{"formula": "polar orthorhombic (Pca21) Hf0.5Zr0.5O2 with Zn on 3.12% of the cation sites and compensating vacancies on 1.56% of the O sites", "case": "(001) film at 0% biaxial strain, one quasi-random Zr16Hf15ZnO63 cell, single domain, axis 1 the long one and 3 along the polarization as counted from fluorite", "xc": "DFT-r2SCAN", "remark": "not checked against measurements", "d33,f (clamped film, out-of-plane) [pm/V]": -3.18}